Simulation summary

Compound & Space group & Case & Method & Calculated E$_g$^dir [eV] \\
\hline
trigonal CaMg$_2$Sb$_2$ & P$\bar{3}$m1 & - & LDA & 1.365 \\
rhombohedral Ge$_3$Si$_{11}$ & R3m & [0001] axis strained uniaxially by -0.5% & PBE0 & 2.409 \\